Simulation summary

## monoclinic Si2O3S (space group #4)
HSE06 hybrid DFT results
theoretical direct band gap: 6.18 eV